Calculated properties

formula  case  functional  remark  thermochemical onset at 0 K [eV]
loss of Br⁻ from GeBrI<sub>2</sub> on gas-phase electron attachment to leave neutral GeI<sub>2</sub>  -  ωB97M-V//ωB97X-D3(BJ)  not checked against measurements  -1.66
gas-phase dissociative electron attachment e⁻ + Te(SMe)2 → Te(SMe) + SMe⁻  -  PBE0-D3(BJ)//ωB97X-D3(BJ)  not checked against measurements  0.43
gas-phase electron-impact dissociative ionization e + WCl<sub>3</sub>(OH) → WCl<sub>3</sub>⁺ + OH + 2e  -  CCSD(T)//ωB97X-D3(BJ)  not checked against measurements; a ground state's spin is unsure  12.37
the gas-phase dissociative ionization e⁻ + GaMe3(CO) → GaMe3 + CO⁺ + 2 e⁻  -  B2GP-PLYP-D3(BJ)//ωB97X-D3(BJ)  not checked against measurements  14.22
the gas-phase dissociative electron attachment e⁻ + Mo(SiH3)F5 → MoF5⁻ + SiH3  -  PBE0-D3(BJ)//ωB97X-D3(BJ)  not checked against measurements  -2.27
gas-phase dissociative electron attachment e⁻ + Cu(NEtMe) → Cu + NEtMe⁻  -  CCSD(T)//ωB97X-D3(BJ)  not checked against measurements  1.54
gas-phase dissociative electron attachment e⁻ + TaCl4(OPh) → TaCl4⁻ + OPh  -  B2GP-PLYP-D3(BJ)//ωB97X-D3(BJ)  not checked against measurements; a ground state's spin is unsure; spin-contaminated  1.94
gas-phase dissociative ionization e⁻ + GeMe2(tBu) → GeMe(tBu) + CH3⁺ + 2 e⁻  -  ωB97M-V//ωB97X-D3(BJ)  not checked against measurements  11.83
gas-phase dissociative electron attachment e⁻ + iPrNH2 → CH3CHNH2⁻ + CH3  parent molecule: isopropylamine  r²SCAN-D4//ωB97X-D3(BJ)  not checked against measurements  3.71
gas-phase ion-pair formation e⁻ + HfH(NMe2) → HfH⁺ + NMe2⁻ + e⁻  -  CCSD(T)//ωB97X-D3(BJ)  not checked against measurements; the spin-orbit correction may lower a closed shell slightly too much  10.51
gas-phase ion-pair formation e⁻ + YEtCl2 → YCl2⁻ + C2H5⁺ + e⁻  -  B2GP-PLYP-D3(BJ)//ωB97X-D3(BJ)  not checked against measurements  9.28
dissociative electron capture by gaseous CuCl(OH<sub>2</sub>) to form atomic chlorine and Cu(OH<sub>2</sub>)⁻ (a loose cluster of fragments)  -  ωB97M-V//ωB97X-D3(BJ)  not checked against measurements  3.43
gas-phase ion-pair formation e⁻ + SiH3(nPr) → SiH2(nPr)⁺ + H⁻ + e⁻  -  r²SCAN-D4//ωB97X-D3(BJ)  not checked against measurements  10.10
gas-phase dissociative electron attachment e⁻ + InMe2(hfac) → InMe2⁻ + hfac  hfac: hexafluoroacetylacetonato  ωB97M-V//ωB97X-D3(BJ)  not checked against measurements  3.21
the gas-phase dissociative electron attachment e⁻ + S2Cl2 → SSCl + Cl⁻  parent molecule: disulfur dichloride  B2GP-PLYP-D3(BJ)//ωB97X-D3(BJ)  not checked against measurements  -1.46
gas-phase ion-pair formation e⁻ + Ge(CH2tBu)Cl3 → GeCl3⁻ + CH2tBu⁺ (rearranged) + e⁻  -  ωB97M-V//ωB97X-D3(BJ)  not checked against measurements  5.78
gas-phase dissociative attachment (e + Mg(SiH<sub>3</sub>)Cl → SiH<sub>3</sub> + MgCl⁻)  -  PBE0-D3(BJ)//ωB97X-D3(BJ)  not checked against measurements  0.93
the gas-phase dissociative ionization e⁻ + InF3(CO) → InF3 + CO⁺ + 2 e⁻  -  CCSD(T)//ωB97X-D3(BJ)  not checked against measurements  14.48
the gas-phase dissociative electron attachment e⁻ + GeMe3(OCH2CF3) → GeMe2(OCH2CF3) + CH3⁻  -  ωB97M-V//ωB97X-D3(BJ)  not checked against measurements  3.38
gas-phase dissociative electron attachment e⁻ + PH2(NMe2) → PH(NMe2) + H⁻  -  ωB97M-V//ωB97X-D3(BJ)  not checked against measurements  2.38
gas-phase dissociative ionization e⁻ + SnMe2Br → SnMeBr + CH3⁺ + 2 e⁻  -  ωB97M-V//ωB97X-D3(BJ)  not checked against measurements  11.12
the gas-phase dissociative electron attachment e⁻ + MoO(OH) → MoO + OH⁻  -  B2GP-PLYP-D3(BJ)//ωB97X-D3(BJ)  not checked against measurements  3.30
gas-phase dissociative attachment (e + Si(GeH<sub>3</sub>)F<sub>3</sub> → GeH<sub>3</sub> + SiF<sub>3</sub>⁻)  -  B2GP-PLYP-D3(BJ)//ωB97X-D3(BJ)  not checked against measurements  1.09
the gas-phase dissociative ionization e⁻ + ZnCl2(NH3) → ZnCl2 + NH3⁺ + 2 e⁻  -  r²SCAN-D4//ωB97X-D3(BJ)  not checked against measurements  10.82